| Formula | Symmetry | Functional | Result |
|---|---|---|---|
| intermetallic CaTiCu2 | P4/mmm | DFT-LDA | volume 16.4 Å³ per atom |
| SrNa2SiS3Se | Cm | rev-vdW-DF2 | hole mass (harmonic mean over directions) 1.118 m_e |